Br1 F2 I3 Rb2 (space group I4mm) by PBEsol -> single-crystal elastic constant C44 -1.81 GPa
In6GaSb7 (space group R3) by r²SCAN -> formation enthalpy -0.24 eV/atom
Au4Hf2Se5S (space group Pm) by TASK -> electron effective mass m* 0.25 m_0
S1 Se1 Ta1 (space group R$\bar{3}$m) by MS-B86bl -> electronic DOS in a window of about ±0.4 eV centered on the Fermi energy 0.461 states/eV per atom
InAl3BN5 (space group R3m) by TASK -> calculated min. direct gap 1.975 eV
Mo1 Re1 Se6 Ti1 (space group P3m1) by LDA (remark: doubtful: it includes the strain energy of another functional's geometry) -> formation enthalpy -0.62 eV/atom
Al3 Ga5 Se5 Te3 (space group P3m1), +2.4% shear strain between [11-20] and [1-100] by r2SCAN+D3(BJ) -> avg. NN distance r$_{NN}$ 2.489 angstrom, shortest center-to-vertex distance in the Ga coordination polyhedron 2.414 angstrom, d$_{max}$ from Ga to its first coordination shell 2.616 angstrom
Al6 Sn5 (space group R$\bar{3}$c) by r²SCAN -> formation enthalpy 0.16 eV/atom
Al4 N3 P1 (space group Cm), on the lattice of Ga4N3P by HSE06 -> strong-absorption onset (α = 10 μm⁻¹) 4.376 eV, optical reflectance for 589 nm light 17.78 %, index of refraction at 589 nm 2.458, k at 589 nm 0.011, index of refraction at 193 nm 2.862, k at 193 nm 1.449
Au2 Ca2 Cu3 (space group C2/m), -2.4% uniaxial strain along [001] by PBEsol -> mean atomic volume 18.3 A^3/atom
Pb3 S2 Se1 (space group C2/c) by r²SCAN -> Voigt–Reuss–Hill shear modulus 30.75 GPa, Young's modulus (Voigt–Reuss–Hill average) 77.83 GPa, Poisson's ratio (Voigt–Reuss–Hill average) 0.266, longitudinal wave velocity of the polycrystalline aggregate 3.544 km s⁻¹, transverse sound velocity v$_t$ of the polycrystalline aggregate 2.003 km s⁻¹
La2Si2O7 (space group P21) by r²SCAN (remark: without LO-TO splitting) -> ω$_{max}$(Γ) 952 cm⁻¹